{"formula": "CC(O)CHCO(ads) → CHC(C)O(ads) + CO(ads) on Mo(111)", "xc": "r2SCAN+rVV10//rev-vdW-DF2", "remark": "the same calculation in rev-vdW-DF2 missed its lab check", "Ea from the adsorbed reactant [eV]": 0.75}
{"formula": "reaction Si(CH3)2(N(C(CH3)(NCH3))(CH3))* → Si(CH3)(N(C(CH3)(NCH3))(CH3))* + CH3* on Ru(0001)", "xc": "rev-vdW-DF2", "remark": "this method missed its lab check", "Ea from the adsorbed reactant [eV]": 0.44}
{"formula": "reaction Ti(CH3NCH2)(N(CH3)2)3* → Ti(N(CH3)2)3* + CH3NCH2* on Si-terminated TiSi(210) (axes b < c < a)", "xc": "optB88-vdW//rev-vdW-DF2", "remark": "the same calculation in rev-vdW-DF2 missed its lab check; the barrier may be too low, as DFT didn't follow the whole path", "Ea from the adsorbed reactant [eV]": 0.52}
{"formula": "ligand loss from Al(N(CH₃)₂)2I* to give Al(N(CH₃)₂)I* and N(CH₃)₂* on aluminum-terminated γ-TiAl(110)", "xc": "optB88-vdW//rev-vdW-DF2", "remark": "the same calculation in rev-vdW-DF2 missed its lab check", "Ea from the adsorbed reactant [eV]": 0.78, "apparent activation barrier, referenced to the gas-phase reactant [eV]": -2.17}
{"formula": "dissociation of adsorbed NH₂ into adsorbed NH and H on the Al/Ni-terminated NiAl(110) surface", "xc": "optB88-vdW//rev-vdW-DF2", "remark": "the same calculation in rev-vdW-DF2 missed its lab check", "Ea from the adsorbed reactant [eV]": 1.03}
{"formula": "H loss from adsorbed CH₂CHCCH to give CH₂CHCC* and H* on β-Mo₂N(001) with Mo/N termination", "xc": "rev-vdW-DF2", "remark": "this method missed its lab check; the program warned about an electronic state", "Ea from the adsorbed reactant [eV]": 0.42, "apparent activation barrier, referenced to the gas-phase reactant [eV]": -3.23}
{"formula": "SiHF₃* dissociation into SiF₃* and H* on the Si-terminated C49-TiSi₂(021) surface (a < c < b)", "xc": "optB88-vdW//rev-vdW-DF2", "remark": "the same calculation in rev-vdW-DF2 missed its lab check; the saddle is mainly another motion than the bond's breaking", "Ea from the adsorbed reactant [eV]": 0.26, "apparent activation barrier, referenced to the gas-phase reactant [eV]": -0.01}
{"formula": "the reaction BCl* → B* + Cl* on Co(0001)", "xc": "r2SCAN+rVV10//rev-vdW-DF2", "remark": "the same calculation in rev-vdW-DF2 missed its lab check", "Ea from the adsorbed reactant [eV]": 0.94}
{"formula": "SiFI₂(a) → SiFI(a) + I(a) on the (110) face of CsCl-prototype RuSi terminated by both Ru and Si", "xc": "r2SCAN+rVV10//rev-vdW-DF2", "remark": "the same calculation in rev-vdW-DF2 missed its lab check", "Ea from the adsorbed reactant [eV]": 0.35}
{"formula": "surface reaction CH₃CHCH₂* → CH₃CHCH* + H* on the Si-terminated IrSi(011) surface (axes b < a < c)", "xc": "optB88-vdW//rev-vdW-DF2", "remark": "the same calculation in rev-vdW-DF2 missed its lab check", "Ea from the adsorbed reactant [eV]": 0.80, "apparent activation barrier, referenced to the gas-phase reactant [eV]": -0.30}
{"formula": "the reaction SiH2I2* → SiH2I* + I* on Si-terminated tetragonal MoSi2(112) precovered with 16.9 Si per nm²", "case": "1.24 nm² cell", "xc": "r2SCAN+rVV10//rev-vdW-DF2", "remark": "the same calculation in rev-vdW-DF2 missed its lab check on clean surfaces' barriers; the surface itself rearranges; the layer rearranges into a lower form than its reference; the layer has a lower arrangement that the search missed; counts from the reactant's rearranged layer", "Ea from the adsorbed reactant [eV]": 0.21, "reverse activation energy relative to the separately adsorbed products [eV]": 1.87}
{"formula": "the reaction CH3CH2CC* → CH3CHCC* + H* on Co/Si-terminated CoSi2(110)", "xc": "r2SCAN+rVV10//rev-vdW-DF2", "remark": "the same calculation in rev-vdW-DF2 missed its lab check", "Ea from the adsorbed reactant [eV]": 0.88}